{"formula": "Sn₄AuCr", "sg": "P4/mcc, tetragonal", "xc": "r2SCAN", "Cr spin moment magnitude (with SOC) [Bohr magnetons]": 3.10}